Calculated properties

| Crystal | Case | Method | Remark | ²H NMR quadrupolar coupling parameter C_Q [MHz] | η (EFG) |
|---|---|---|---|---|---|
| low-density a-InGaZnO4 model with ρ = 5.53 g·cm⁻³ | H atom (neighbours Zn at 1.64 Å (which has 4 O), Ga at 1.96 Å (4 O); nearest O at 2.56 and 2.69 Å) at interstitial H (charge -1; as H on metal; nearest metals Zn at 1.6 Å, Ga at 2.0 Å, Zn at 3.0 Å, Zn at 3.1 Å and In at 3.2 Å) | DFT-r2SCAN | such values missed their lab check, which had only other elements; a learned potential made the glass; usually not the lowest form at this charge | 0.069 | 0.07 |